- ordered BiSbSe1.5Te1.5 (P-1), substitutional I on the Se site (I_Se) (3-fold site), 1 out of 9: PBEsol lattice constant a 4.234 Å, lattice constant b 7.331 Å, lattice constant c 10.26 Å, mean distance from the doped site to its 3 nearest neighbours 3.185 Å, change in volume per atom 2.529 %